Calculated properties

## bcc molybdenum (001) junction containing 6.7 chlorine atoms per square nanometre at the interface, layers listed bottom to top, close-packed directions aligned
LAK + Landauer transport results
remark: the same calculation in r2SCAN missed its lab check on sharp joins of pure metals; an idealized interface
Sharvin-corrected specific resistance: 1.39 fΩ m²
average reflection probability R: 62.6 %
area-normalised Landauer conductance, G/A: 0.4516 ×10¹⁵ S/m²

## the asymmetric 67° grain boundary (-4 7 -1)/(1 -6 13) in C11b MoSi2
LAK + Landauer transport results
remark: the same calculation in r2SCAN missed its lab check on pure metals' clean boundaries; a form of nearly equal energy has another resistance; sensitive to the cell, as the crystal has few channels
Sharvin-corrected specific resistance: 106 fΩ m²
mean electron reflection probability for incidence from the (-4 7 -1) grain: 91.7 %
mean electron reflection probability for incidence from the (1 -6 13) grain: 92.8 %
area-normalised Landauer conductance, G/A: 0.008668 ×10¹⁵ S/m²

## asymmetric 41.0° grain boundary (1 -11 7)/(3 -3 1) (Σ57) in fluorite NiSi2
PBEsol + Landauer transport results
remark: the same calculation in r2SCAN missed its lab check on pure metals' clean boundaries
Sharvin-corrected specific resistance: 3.03 fΩ m²
mean electron reflection probability for incidence from the (1 -11 7) grain: 63.6 %
mean electron reflection probability for incidence from the (3 -3 1) grain: 64.6 %
area-normalised Landauer conductance, G/A: 0.2114 ×10¹⁵ S/m²

## Σ27 (115)[1-10] symmetric tilt grain boundary in rock-salt HfN
LAK + Landauer transport results
remark: the same calculation in r2SCAN missed its lab check on pure metals' clean boundaries
Sharvin-corrected specific resistance: 2.19 fΩ m²
average reflection probability R: 70.6 %
area-normalised Landauer conductance, G/A: 0.3224 ×10¹⁵ S/m²

## asymmetric 72° (13 -9 -4 1)/(-12 5 7 9) grain boundary in hcp Ru
r2SCAN + Landauer transport results
remark: this method missed its lab check
Sharvin-corrected specific resistance: 0.780 fΩ m²
mean electron reflection probability for incidence from the (13 -9 -4 1) grain: 52.2 %
mean electron reflection probability for incidence from the (-12 5 7 9) grain: 57.1 %
area-normalised Landauer conductance, G/A: 0.7006 ×10¹⁵ S/m²

## Σ13 (31-40)[0001] symmetric tilt grain boundary in hcp Hf
PBEsol + SOC + Landauer transport results
remark: the same calculation in r2SCAN missed its lab check; may depend on the cell's size
Sharvin-corrected specific resistance: 3.36 fΩ m²
average reflection probability R: 62.9 %
area-normalised Landauer conductance, G/A: 0.1869 ×10¹⁵ S/m²

## symmetric tilt grain boundary (332)[1-10] of C11b-type WSi2
r2SCAN + Landauer transport results
remark: this method missed its lab check on pure metals' clean boundaries; sensitive to the cell, as the crystal has few channels
Sharvin-corrected specific resistance: 32.9 fΩ m²
average reflection probability R: 81.8 %
area-normalised Landauer conductance, G/A: 0.02485 ×10¹⁵ S/m²

## the fcc Cu(111) / CsCl-type RuAl(110) junction, listed from the bottom up, matched at 18:8 surface cells, strained by up to 1.3%, close-packed rows parallel
LDA + Landauer transport results
remark: the same calculation in r2SCAN missed its lab check on sharp joins of pure metals; an idealized interface; its magnetic state is unsure
Sharvin-corrected specific resistance: 0.997 fΩ m²
average electron reflection coefficient, incident from the bottom Cu: 50.6 %
average reflection probability of electrons arriving from the overlying RuAl: 59.5 %
area-normalised Landauer conductance, G/A: 0.5522 ×10¹⁵ S/m²

## the Σ17 (334)[1-10] symmetric tilt grain boundary in fcc Ir
PBEsol + Landauer transport results
remark: the same calculation in r2SCAN missed its lab check
Sharvin-corrected specific resistance: 0.424 fΩ m²
average reflection probability R: 45.2 %
area-normalised Landauer conductance, G/A: 1.065 ×10¹⁵ S/m²

## L12 Al3Sc(111) / 7 atomic planes of Ta-terminated rock-salt TaN(111) / L12 Al3Sc(111) junction, bottom layer first, near-coincidence cell with 4, 13 and 4 surface unit cells, strain no more than 2.1%, twist angles between neighbouring crystals' close-packed directions θ_1 = 14°, θ_2 = 14°, leads mutually twinned
r2SCAN + Landauer transport results
remark: this method missed its lab check on sharp joins of pure metals; an idealized interface
Sharvin-corrected specific resistance: 3.77 fΩ m²
average reflection probability R: 67.0 %
area-normalised Landauer conductance, G/A: 0.1775 ×10¹⁵ S/m²

## Σ33 (225)[1-10] symmetric tilt grain boundary in CsCl-type NiAl
r2SCAN + Landauer transport results
remark: this method missed its lab check on pure metals' clean boundaries; a lower structure may exist; may depend on the cell's size
Sharvin-corrected specific resistance: 0.456 fΩ m²
average reflection probability R: 32.0 %
area-normalised Landauer conductance, G/A: 0.7010 ×10¹⁵ S/m²

## Ir2Si-terminated MnP-type IrSi(101) / 7.3 F atoms per nm² / Ir2Si-terminated MnP-type IrSi(101) junction, written from bottom to top, close-packed rows parallel, upper lead a twin of the lower
LAK + Landauer transport results
remark: the same calculation in r2SCAN missed its lab check on sharp joins of pure metals; an idealized interface; may not be converged; a lower structure may exist
Sharvin-corrected specific resistance: 9.66 fΩ m²
average reflection probability R: 69.5 %
area-normalised Landauer conductance, G/A: 0.07193 ×10¹⁵ S/m²

## B20 CoSi(001) / 4 atomic planes of hcp Ru(0001) / B20 CoSi(001) junction, bottom layer first, near-coincidence cell with 5, 15 and 5 surface unit cells, strain no more than 1.7%, twist angles between neighbouring crystals' close-packed directions θ_1 = 3°, θ_2 = 3°
r2SCAN + Landauer transport results
remark: this method missed its lab check on sharp joins of pure metals; an idealized interface; sensitive to the cell, as the crystal has few channels
Sharvin-corrected specific resistance: 49.9 fΩ m²
average reflection probability R: 76.5 %
area-normalised Landauer conductance, G/A: 0.01533 ×10¹⁵ S/m²

## asymmetric 48.2° grain boundary (5 -7 1)/(-1 -1 1) (Σ15) in bcc W
PBEsol + SOC + Landauer transport results
remark: the same calculation in r2SCAN missed its lab check
Sharvin-corrected specific resistance: 1.66 fΩ m²
mean electron reflection probability for incidence from the (5 -7 1) grain: 55.7 %
mean electron reflection probability for incidence from the (-1 -1 1) grain: 56.9 %
area-normalised Landauer conductance, G/A: 0.3395 ×10¹⁵ S/m²

## asymmetric 35.4° grain boundary (1 -4 1)/(-11 -4 5) (Σ27) in CsCl-type RhAl
r2SCAN + Landauer transport results
remark: this method missed its lab check on pure metals' clean boundaries
Sharvin-corrected specific resistance: 3.39 fΩ m²
mean electron reflection probability for incidence from the (1 -4 1) grain: 60.7 %
mean electron reflection probability for incidence from the (-11 -4 5) grain: 58.9 %
area-normalised Landauer conductance, G/A: 0.1765 ×10¹⁵ S/m²

## Σ3 [1-10] (22-1)/(001) asymmetric tilt boundary in fcc copper
PBEsol + Landauer transport results
remark: the same calculation in r2SCAN missed its lab check
Sharvin-corrected specific resistance: 0.126 fΩ m²
mean electron reflection probability for incidence from the (22-1) grain: 13.5 %
mean electron reflection probability for incidence from the (001) grain: 11.2 %
area-normalised Landauer conductance, G/A: 0.9859 ×10¹⁵ S/m²

## the hcp Re(0001) / fcc Ir(111) junction, listed from the bottom up, strained by up to 0.7%, close-packed rows parallel
PBEsol + SOC + Landauer transport results
remark: the same calculation in r2SCAN missed its lab check; an idealized interface
Sharvin-corrected specific resistance: 1.44 fΩ m²
average electron reflection coefficient, incident from the bottom Re: 58.5 %
R̄ (incident from top Ir): 74.1 %
area-normalised Landauer conductance, G/A: 0.4613 ×10¹⁵ S/m²

## the MnP-type PtSi(010) / 7 atomic planes of N-terminated rock-salt TiN(111) / MnP-type PtSi(010) junction, listed from the bottom up, matched at 3:13:3 surface cells, strained by up to 2.8%, each crystal's close-packed rows turned from the last one's by 1° then 1°
LAK + Landauer transport results
remark: the same calculation in r2SCAN missed its lab check on sharp joins of pure metals; an idealized interface; a lower structure may exist
Sharvin-corrected specific resistance: 7.72 fΩ m²
average reflection probability R: 76.7 %
area-normalised Landauer conductance, G/A: 0.09932 ×10¹⁵ S/m²

## Σ77 (8-23)[11-2] symmetric tilt grain boundary in fcc Rh
PBEsol + Landauer transport results
remark: the same calculation in r2SCAN missed its lab check; a lower structure may exist
Sharvin-corrected specific resistance: 0.291 fΩ m²
average reflection probability R: 40.6 %
area-normalised Landauer conductance, G/A: 1.395 ×10¹⁵ S/m²

## (21-34) twin boundary in hexagonal close-packed rhenium
r2SCAN + Landauer transport results
remark: this method missed its lab check; may not be converged
Sharvin-corrected specific resistance: 1.11 fΩ m²
average reflection probability R: 58.6 %
area-normalised Landauer conductance, G/A: 0.5275 ×10¹⁵ S/m²

## the bcc Mo(110) / fluorite PtAl2(110) junction, listed from the bottom up, matched at 14:4 surface cells, strained by up to 2.5%, each crystal's close-packed rows turned from the last one's by 14°
PBEsol + SOC + Landauer transport results
remark: the same calculation in r2SCAN missed its lab check on sharp joins of pure metals; an idealized interface
Sharvin-corrected specific resistance: 1.61 fΩ m²
average electron reflection coefficient, incident from the bottom Mo: 68.1 %
average reflection probability of electrons arriving from the overlying PtAl2: 55.5 %
area-normalised Landauer conductance, G/A: 0.3827 ×10¹⁵ S/m²

## W/TiN/W trilayer of bcc W(110) and approximately 10 Å of TiN quenched from the melt, small samples, N = 3, lowest-energy one taken, film stack named from the bottom layer upward, close-packed directions parallel
r2SCAN + Landauer transport results
remark: this method missed its lab check on sharp joins of pure metals; a learned potential made the glass; the film is partly ordered
Sharvin-corrected specific resistance: 4.09 fΩ m²
average reflection probability R: 76.6 %
area-normalised Landauer conductance, G/A: 0.1872 ×10¹⁵ S/m²

## the bcc Mo(110) / B20 RhSi(001) junction, listed from the bottom up, matched at 6:2 surface cells, strained by up to 2.5%, each crystal's close-packed rows turned from the last one's by 13°
PBEsol + Landauer transport results
remark: the same calculation in r2SCAN missed its lab check on sharp joins of pure metals; an idealized interface; sensitive to the cell, as the crystal has few channels
Sharvin-corrected specific resistance: 16.1 fΩ m²
average electron reflection coefficient, incident from the bottom Mo: 96.1 %
average reflection probability of electrons arriving from the overlying RhSi: 52.5 %
area-normalised Landauer conductance, G/A: 0.04618 ×10¹⁵ S/m²

## hcp Ru(0001) – CsCl-type NiAl(110) heterointerface, listed bottom to top, 13:7 surface-cell match, strain ≤ 1.1%, close-packed rows parallel
PBEsol + Landauer transport results
remark: the same calculation in r2SCAN missed its lab check on sharp joins of pure metals; an idealized interface
Sharvin-corrected specific resistance: 1.30 fΩ m²
average electron reflection coefficient, incident from the bottom Ru: 71.5 %
average reflection probability of electrons arriving from the overlying NiAl: 53.6 %
area-normalised Landauer conductance, G/A: 0.4795 ×10¹⁵ S/m²